{"compound": "ordered Hf0.5Zr0.5GeAs", "space_group": "P4mm", "system": "Si-for-As substitution (Si_As) (5-fold site), 1 in 8", "method": "GGA-PBEsol", "average DOS within approximately ±0.4 eV of the Fermi level [states/eV per atom]": 0.342}
{"compound": "Cu4Zn8Sn", "space_group": "C2/m", "method": "SCAN+rVV10", "average DOS within approximately ±0.4 eV of the Fermi level [states/eV per atom]": 0.279}
{"compound": "TiSnSe2Te2", "space_group": "P2/m", "method": "rVV10", "average DOS within approximately ±0.4 eV of the Fermi level [states/eV per atom]": 0.562}
{"compound": "Fe3Al", "space_group": "Fm-3m", "method": "vdW-DF-cx", "average DOS within approximately ±0.4 eV of the Fermi level [states/eV per atom]": 0.996, "spin polarization near EF [%]": -36.93, "maximum local spin moment [μ_B]": 2.404, "measured": "ordered moment = 2.14 μB (D03, for Fe, the other Fe site, not Fe1)"}
{"compound": "L12 Pt3Sn", "system": "Cu-for-Sn substitution (Cu_Sn), 1 in 8", "method": "vdW-DF2", "average DOS within approximately ±0.4 eV of the Fermi level [states/eV per atom]": 0.616}
{"compound": "Sc3Pd2", "space_group": "R-3", "method": "r2SCAN+SOC", "average DOS within approximately ±0.4 eV of the Fermi level [states/eV per atom]": 1.012}
{"compound": "TaMo4Se10", "space_group": "P1", "method": "rev-vdW-DF2", "average DOS within approximately ±0.4 eV of the Fermi level [states/eV per atom]": 0.358}
{"compound": "InCoTiSe3", "space_group": "P21/m", "system": "neutral vacant In site (Vac_In), 36-atom cell", "method": "GGA-PBEsol", "average DOS within approximately ±0.4 eV of the Fermi level [states/eV per atom]": 0.539, "spin polarization near EF [%]": -16.76, "net spin magnetic moment per cell [μ_B]": 6.795, "maximum local spin moment [μ_B]": 1.004}
{"compound": "NbAsSe5", "system": "Ti-for-Nb substitution (Ti_Nb) in a sheet, 1 in 4", "method": "GGA-PBEsol", "average DOS within approximately ±0.4 eV of the Fermi level [states/eV per atom]": 0.339}
{"compound": "LaIrSiN", "space_group": "P4/nmm", "system": "P-for-N substitution (P_N), 1 in 8", "method": "HSE06", "average DOS within approximately ±0.4 eV of the Fermi level [states/eV per atom]": 0.185}
{"compound": "BaAg2", "space_group": "Cmmm", "system": "In-for-Ag substitution (In_Ag), 1 in 16", "method": "MS-PBEl", "average DOS within approximately ±0.4 eV of the Fermi level [states/eV per atom]": 0.477}
{"compound": "Ti5Mo", "space_group": "Cmmm", "method": "LDA", "average DOS within approximately ±0.4 eV of the Fermi level [states/eV per atom]": 1.428}